Relaxed structures from a DFT study of interstitial Cu at the In core of the 90° Shockley partial in InP (F-43m)

They can include metastable forms and reference structures, such as a clean host or a free molecule. Learned potentials proposed many of the starting structures, and made any amorphous part.

The defect in the dipole's cell (CuIn288P288, charge +1), relaxed in r2SCAN:
577
Lattice="20.4103 -20.5032 0.021 22.9027 20.5032 -0.0398 0 0 16.707" pbc="T T T"
P 11.418 -10.668 0.02
In 21.089 -9.82 0.004
P 21.139 -7.26 0.003
P 28.304 -7.263 0.005
In 8.946 -6.38 0.011
In 23.548 -6.394 0.003
In 30.704 -6.431 0.027
P 30.785 -3.865 0.011
P 37.694 -3.934 0
P 8.841 -3.824 0.006
P 23.699 -3.833 -0.003
In 18.94 -2.986 -0.002
In 26.107 -2.956 -0.008
P 3.521 -0.443 0.043
In 8.165 0.404 0.011
P 36.876 2.935 -0.008
P 22.077 2.994 -0.007
P 14.994 3.138 0
In 17.387 3.913 0.003
In 24.494 3.87 -0.011
P 17.439 6.45 0.011
P 24.601 6.423 -0.004
P 31.885 6.362 0.039
In 12.651 7.234 -0.017
In 19.834 7.286 0
In 27.022 7.267 0.001
In 34.308 7.251 -0.008
P 12.645 9.776 -0.005
P 19.84 9.834 0.006
P 27.053 9.827 -0.006
In 15.039 10.619 0.037
In 22.236 10.694 -0.008
In 29.472 10.681 0.006
P 29.437 13.243 -0.018
P 22.182 13.251 -0.015
In 17.391 14.021 -0.002
In 24.586 14.104 -0.023
In 19.639 17.491 -0.032
In 31.87 3.782 0.113
P 15.005 13.168 0.092
In 14.76 0.619 0.153
In 33.188 -3.088 0.29
P 33.937 -0.616 0.902
In 12.21 0.499 1.172
P 36.009 -0.63 1.742
P 12.748 -3.712 1.93
In 12.674 -6.3 2.029
P 30.058 -0.497 2.007
In 25.4 0.45 1.993
In 40.849 0.448 2.037
In 6.721 3.918 2.034
In 9.054 7.286 2.035
In 23.224 17.511 2.046
P 22.845 20.058 2.043
P 17.621 -17.507 2.087
In 20.029 -16.646 2.093
P 19.91 -14.092 2.092
P 27.071 -14.044 2.07
In 15.03 -13.267 2.097
In 22.314 -13.236 2.092
P 15.038 -10.687 2.092
P 22.284 -10.68 2.089
P 29.447 -10.678 2.082
In 31.858 -9.9 2.093
In 10.217 -9.767 2.113
In 17.465 -9.825 2.095
In 24.681 -9.813 2.092
P 31.846 -7.363 2.096
P 17.521 -7.258 2.099
P 24.722 -7.26 2.089
P 10.234 -7.178 2.097
In 19.948 -6.404 2.093
In 27.122 -6.419 2.089
P 27.231 -3.861 2.078
P 5.219 -3.816 2.1
P 20.106 -3.843 2.097
In 36.517 -3.143 2.103
In 22.531 -2.964 2.082
In 29.627 -3.038 2.096
In 7.638 -2.916 2.127
In 15.283 -2.944 2.056
P 15.954 -0.457 2.125
P 22.96 -0.424 2.06
In 4.758 0.435 2.105
In 18.328 0.431 2.111
P 4.371 2.98 2.067
P 11.354 2.973 2.058
P 18.512 2.987 2.089
P 25.713 2.997 2.065
In 35.545 3.721 2.079
In 28.168 3.828 2.074
In 13.754 3.887 2.094
In 20.908 3.861 2.087
P 35.508 6.318 2.068
P 13.818 6.429 2.093
P 21.007 6.415 2.089
P 28.245 6.395 2.083
In 16.226 7.243 2.1
In 30.679 7.241 2.132
In 23.408 7.284 2.087
P 16.236 9.791 2.12
P 23.437 9.842 2.083
P 30.707 9.823 2.095
In 18.628 10.654 2.096
In 25.848 10.699 2.081
P 18.583 13.207 2.096
P 25.812 13.261 2.07
In 20.969 14.083 2.076
In 28.227 14.126 2.072
P 20.838 16.639 2.057
In 34.227 -6.541 2.225
P 7.21 -0.377 2.218
P 33.036 2.885 2.251
P 34.169 -4.003 2.411
In 32.359 0.417 2.652
Cu 10.834 1.119 3.301
P 12.37 -0.46 3.873
In 28.839 0.431 4.04
In 37.087 0.427 3.991
P 13.865 -7.184 4.148
In 11.615 -2.922 4.097
P 26.454 -0.437 4.132
P 39.567 -0.438 4.054
In 1.138 0.437 4.148
P 36.849 2.97 4.149
In 39.287 3.839 4.129
P 10.252 6.525 4.141
P 24.441 16.652 4.139
In 19.64 17.526 4.133
P 21.222 -17.517 4.179
In 23.617 -16.652 4.183
P 16.276 -14.104 4.179
P 23.501 -14.1 4.181
In 18.695 -13.246 4.179
In 25.891 -13.236 4.178
P 11.422 -10.68 4.193
P 18.678 -10.686 4.177
P 25.851 -10.688 4.179
In 28.249 -9.867 4.175
In 13.836 -9.771 4.17
In 21.091 -9.829 4.178
P 21.143 -7.27 4.176
P 28.25 -7.327 4.178
In 30.663 -6.592 4.191
In 16.316 -6.369 4.181
In 23.547 -6.398 4.175
In 9.029 -6.252 4.188
P 30.645 -4.069 4.168
P 37.706 -3.904 4.205
P 16.439 -3.802 4.187
P 23.692 -3.843 4.169
P 9.055 -3.64 4.186
In 3.94 -2.985 4.178
In 18.911 -2.967 4.179
In 26.097 -2.983 4.164
P 3.547 -0.441 4.166
P 19.383 -0.436 4.242
In 14.763 0.416 4.184
In 21.813 0.442 4.181
P 14.927 2.975 4.153
P 22.092 2.993 4.169
P 29.361 2.95 4.185
P 7.82 3.166 4.17
In 17.324 3.839 4.171
In 24.511 3.862 4.157
In 10.203 4.001 4.174
P 17.406 6.393 4.186
P 24.618 6.424 4.167
P 31.881 6.353 4.243
In 34.311 7.236 4.163
In 12.661 7.297 4.177
In 19.805 7.254 4.176
In 27.038 7.284 4.167
P 12.644 9.832 4.18
P 19.828 9.808 4.18
P 27.081 9.853 4.165
In 15.053 10.617 4.215
In 22.224 10.68 4.172
In 29.502 10.732 4.174
P 22.177 13.237 4.164
P 29.508 13.316 4.155
In 17.397 14.044 4.19
In 24.578 14.096 4.156
In 8.403 0.666 4.275
In 31.853 3.774 4.334
P 15.029 13.154 4.267
In 32.931 -3.125 4.49
P 32.26 -0.635 5.129
In 10.995 0.588 5.846
P 30.182 -0.631 5.95
P 36.126 -0.502 6.136
In 40.821 0.435 6.143
In 29.589 -3.124 6.241
P 7.092 -0.387 6.231
In 25.372 0.464 6.249
P 11.424 3.084 6.217
In 28.134 3.858 6.246
In 9.055 7.302 6.248
P 25.811 13.253 6.241
In 20.975 14.096 6.249
In 28.225 14.118 6.238
P 20.837 16.655 6.224
In 23.225 17.525 6.224
P 22.853 20.074 6.187
P 17.598 -17.517 6.26
In 20.015 -16.659 6.265
P 19.9 -14.102 6.27
P 27.071 -14.03 6.29
In 15.072 -13.223 6.267
In 22.306 -13.246 6.271
P 15.055 -10.656 6.254
P 22.277 -10.688 6.27
P 29.448 -10.661 6.272
In 31.856 -9.873 6.295
In 10.218 -9.771 6.28
In 17.481 -9.815 6.263
In 24.673 -9.821 6.265
P 17.534 -7.254 6.255
P 24.709 -7.269 6.266
P 31.848 -7.334 6.303
P 10.233 -7.182 6.275
In 19.958 -6.404 6.262
In 27.111 -6.447 6.269
In 12.676 -6.316 6.263
P 27.195 -3.894 6.264
P 5.215 -3.826 6.258
P 20.113 -3.848 6.256
P 12.751 -3.727 6.264
In 22.536 -2.973 6.26
In 36.51 -3.049 6.277
In 7.626 -2.908 6.252
In 15.26 -2.919 6.299
P 22.967 -0.436 6.266
In 4.684 0.439 6.257
In 18.138 0.434 6.311
P 4.366 2.99 6.261
P 18.488 2.98 6.262
P 25.694 3.008 6.257
In 20.897 3.846 6.253
In 35.638 3.845 6.278
In 6.714 3.934 6.291
In 13.83 3.88 6.254
P 13.837 6.428 6.251
P 21.002 6.406 6.261
P 28.235 6.418 6.264
P 35.557 6.405 6.253
In 16.236 7.253 6.279
In 23.407 7.273 6.253
In 30.665 7.267 6.307
P 16.244 9.799 6.302
P 23.437 9.833 6.256
P 30.702 9.841 6.269
In 18.638 10.651 6.269
In 25.849 10.69 6.252
P 18.596 13.202 6.268
In 34.24 -6.528 6.371
P 15.672 -0.381 6.41
P 33.22 2.94 6.432
P 34.194 -3.985 6.488
In 33.848 0.465 6.824
P 10.531 -0.476 8.089
In 29.139 0.437 8.193
In 37.364 0.405 8.168
P 13.9 -7.236 8.327
In 16.339 -6.4 8.349
P 16.492 -3.844 8.343
In 11.283 -2.956 8.259
In 18.939 -2.986 8.35
In 26.108 -2.958 8.346
P 19.377 -0.453 8.345
P 39.749 -0.453 8.275
P 26.654 -0.431 8.262
In 1.132 0.43 8.335
In 21.78 0.446 8.33
P 36.877 2.936 8.345
P 7.923 3.014 8.335
P 22.076 2.994 8.346
P 29.395 2.979 8.313
In 10.284 3.922 8.332
In 24.493 3.87 8.342
In 39.29 3.853 8.322
P 24.601 6.425 8.349
P 10.252 6.461 8.322
In 12.657 7.26 8.341
In 34.308 7.251 8.346
P 12.65 9.798 8.347
P 27.054 9.831 8.347
In 22.241 10.699 8.345
P 29.44 13.249 8.336
P 22.188 13.256 8.338
In 24.592 14.11 8.331
P 24.461 16.667 8.311
In 19.642 17.494 8.32
P 21.211 -17.521 8.356
In 23.601 -16.651 8.367
P 16.279 -14.091 8.36
P 23.505 -14.093 8.361
In 18.699 -13.237 8.36
In 25.881 -13.179 8.364
P 11.418 -10.668 8.374
P 18.676 -10.676 8.357
P 25.869 -10.635 8.359
In 13.845 -9.806 8.351
In 21.09 -9.821 8.358
In 28.274 -9.809 8.36
P 21.141 -7.261 8.357
P 28.305 -7.257 8.362
In 8.95 -6.373 8.365
In 23.55 -6.395 8.357
In 30.706 -6.429 8.381
P 30.786 -3.863 8.365
P 37.696 -3.929 8.353
P 8.852 -3.814 8.358
P 23.701 -3.834 8.351
In 3.968 -2.973 8.355
P 3.571 -0.43 8.376
In 8.148 0.448 8.38
P 15.009 3.11 8.353
In 17.387 3.908 8.356
P 17.446 6.448 8.365
P 31.884 6.362 8.392
In 19.838 7.288 8.353
In 27.022 7.269 8.354
P 19.845 9.837 8.36
In 15.045 10.631 8.391
In 29.473 10.685 8.359
P 15.009 13.178 8.445
In 17.395 14.027 8.351
In 14.561 0.597 8.539
In 31.869 3.783 8.467
In 33.188 -3.086 8.644
P 33.937 -0.615 9.256
In 12.077 0.599 9.814
P 36.01 -0.629 10.095
P 12.763 -3.73 10.282
In 25.401 0.45 10.344
P 17.62 -17.508 10.44
In 20.028 -16.646 10.446
P 19.909 -14.093 10.446
P 27.075 -14.046 10.43
In 15.03 -13.269 10.45
In 22.313 -13.236 10.448
P 15.038 -10.69 10.445
P 22.284 -10.679 10.445
P 29.448 -10.672 10.443
In 31.859 -9.895 10.45
In 17.465 -9.827 10.447
P 17.522 -7.259 10.45
P 24.722 -7.258 10.445
In 19.948 -6.405 10.446
In 27.123 -6.419 10.447
In 12.676 -6.311 10.381
P 27.232 -3.861 10.434
P 20.107 -3.844 10.448
In 22.531 -2.964 10.434
In 15.289 -2.93 10.408
P 30.058 -0.498 10.361
P 22.962 -0.425 10.408
In 40.858 0.449 10.383
P 4.382 2.982 10.426
P 11.426 3.031 10.397
P 18.511 2.985 10.443
P 25.713 2.997 10.418
In 35.545 3.72 10.432
In 28.167 3.828 10.427
In 6.738 3.914 10.401
In 13.786 3.947 10.415
In 20.905 3.859 10.44
P 35.508 6.317 10.421
P 21.008 6.414 10.443
P 28.244 6.395 10.436
P 13.842 6.478 10.445
In 9.058 7.292 10.405
In 23.408 7.284 10.44
P 23.438 9.843 10.437
P 30.706 9.823 10.448
In 18.638 10.665 10.45
In 25.849 10.7 10.435
P 18.588 13.217 10.449
P 25.813 13.262 10.424
In 20.974 14.088 10.429
In 28.228 14.127 10.428
P 20.841 16.644 10.409
In 23.228 17.514 10.399
P 22.857 20.062 10.38
In 10.216 -9.765 10.467
In 24.681 -9.811 10.452
P 31.847 -7.359 10.452
P 10.232 -7.177 10.451
P 5.224 -3.816 10.455
In 36.518 -3.142 10.456
In 29.628 -3.039 10.451
In 7.645 -2.919 10.487
P 15.916 -0.441 10.459
In 4.766 0.436 10.472
In 18.291 0.429 10.456
In 30.678 7.241 10.485
In 16.248 7.267 10.453
P 16.247 9.81 10.474
In 34.228 -6.538 10.58
P 7.219 -0.379 10.581
P 33.035 2.885 10.604
P 34.169 -4 10.765
In 32.36 0.416 11.007
P 12.341 -0.436 12.188
In 37.089 0.427 12.343
In 11.643 -2.897 12.436
P 39.57 -0.437 12.4
In 28.839 0.431 12.393
P 21.218 -17.518 12.532
In 23.613 -16.654 12.536
P 16.274 -14.105 12.533
P 23.501 -14.101 12.536
In 18.694 -13.246 12.532
In 25.893 -13.241 12.536
P 11.422 -10.68 12.546
P 18.676 -10.686 12.531
P 25.851 -10.691 12.536
In 28.25 -9.872 12.538
In 13.836 -9.775 12.524
In 21.089 -9.828 12.532
P 21.142 -7.269 12.53
P 28.251 -7.33 12.536
P 13.866 -7.19 12.501
In 30.663 -6.594 12.548
In 16.317 -6.372 12.532
In 23.545 -6.396 12.53
In 9.03 -6.241 12.543
P 30.645 -4.071 12.524
P 16.441 -3.807 12.536
P 23.691 -3.841 12.522
P 9.067 -3.631 12.544
In 3.936 -2.992 12.533
In 18.91 -2.969 12.53
In 26.096 -2.981 12.518
P 3.532 -0.449 12.514
P 26.454 -0.436 12.484
In 1.128 0.435 12.497
In 14.729 0.408 12.531
In 21.815 0.441 12.525
P 14.924 2.976 12.486
P 22.091 2.993 12.523
P 29.36 2.95 12.538
P 36.848 2.969 12.502
P 7.867 3.116 12.502
In 17.316 3.836 12.522
In 39.286 3.838 12.482
In 10.261 3.942 12.494
In 24.51 3.862 12.511
P 17.41 6.392 12.539
P 24.618 6.423 12.521
P 10.257 6.481 12.489
In 34.31 7.235 12.516
In 12.653 7.292 12.531
In 19.806 7.253 12.53
In 27.037 7.283 12.521
P 12.642 9.829 12.535
P 19.828 9.807 12.533
P 27.081 9.852 12.518
In 22.224 10.679 12.526
In 29.503 10.732 12.527
P 22.175 13.236 12.517
P 29.51 13.315 12.51
In 17.396 14.044 12.543
In 24.576 14.093 12.51
P 24.437 16.648 12.492
In 19.64 17.526 12.485
P 37.706 -3.904 12.558
P 19.388 -0.438 12.572
P 31.88 6.353 12.596
In 15.051 10.616 12.569
P 15.028 13.154 12.621
In 8.337 0.597 12.7
In 31.853 3.774 12.687
In 32.931 -3.126 12.845
P 32.26 -0.636 13.483
In 10.829 0.578 13.937
P 30.181 -0.631 14.304
P 36.127 -0.503 14.489
In 40.814 0.433 14.496
P 22.844 20.071 14.537
P 17.595 -17.519 14.614
In 20.01 -16.659 14.618
P 19.897 -14.102 14.623
P 27.076 -14.061 14.636
In 15.071 -13.223 14.621
In 22.304 -13.246 14.623
P 15.053 -10.656 14.61
P 22.275 -10.688 14.623
P 29.451 -10.69 14.627
In 10.218 -9.77 14.632
In 17.48 -9.815 14.617
In 24.671 -9.821 14.618
P 17.532 -7.255 14.609
P 24.707 -7.269 14.62
P 10.232 -7.182 14.627
In 19.956 -6.403 14.616
In 27.11 -6.446 14.624
In 12.675 -6.314 14.611
P 27.194 -3.893 14.618
P 5.2 -3.846 14.611
P 20.112 -3.847 14.609
P 12.751 -3.729 14.612
In 29.588 -3.124 14.595
In 36.509 -3.051 14.63
In 22.535 -2.972 14.613
In 7.61 -2.924 14.606
In 15.259 -2.937 14.648
P 6.988 -0.434 14.638
P 22.966 -0.435 14.615
In 4.617 0.426 14.635
In 18.172 0.433 14.644
In 25.371 0.465 14.601
P 4.365 2.982 14.608
P 11.421 3.012 14.558
P 18.485 2.981 14.616
P 25.694 3.008 14.61
In 20.895 3.846 14.607
In 35.638 3.844 14.632
In 6.73 3.895 14.609
In 13.805 3.857 14.578
In 28.134 3.858 14.6
P 13.832 6.41 14.601
P 21 6.404 14.616
P 28.235 6.417 14.617
P 35.557 6.404 14.607
In 16.229 7.245 14.627
In 9.065 7.266 14.594
In 23.405 7.27 14.607
P 23.433 9.829 14.611
P 30.702 9.84 14.622
In 18.633 10.647 14.621
In 25.845 10.683 14.606
P 18.593 13.198 14.621
P 25.802 13.243 14.595
In 20.971 14.093 14.602
In 28.216 14.103 14.59
P 20.833 16.651 14.578
In 23.22 17.521 14.577
In 31.853 -9.883 14.651
P 31.846 -7.343 14.659
In 34.238 -6.533 14.725
P 15.718 -0.401 14.724
In 30.666 7.267 14.66
P 16.24 9.792 14.655
P 34.193 -3.989 14.842
P 33.22 2.94 14.786
In 33.849 0.464 15.177
P 10.535 -0.49 16.287
In 29.138 0.438 16.547
In 37.363 0.403 16.523
In 11.262 -2.948 16.593
P 39.748 -0.455 16.631
P 26.652 -0.43 16.616
In 10.235 3.862 16.64
P 21.207 -17.521 16.707
In 23.599 -16.652 16.711
P 16.278 -14.091 16.714
P 23.504 -14.094 16.711
In 18.698 -13.236 16.714
In 25.882 -13.19 16.702
P 18.675 -10.675 16.711
P 25.869 -10.643 16.707
In 13.844 -9.802 16.706
In 28.275 -9.816 16.706
P 13.896 -7.229 16.681
In 16.339 -6.402 16.703
P 16.492 -3.845 16.699
In 3.959 -2.98 16.706
P 19.386 -0.453 16.695
In 1.097 0.428 16.698
In 21.788 0.446 16.684
P 7.885 2.972 16.682
P 29.395 2.979 16.666
In 39.289 3.853 16.677
P 10.253 6.41 16.677
P 24.452 16.66 16.665
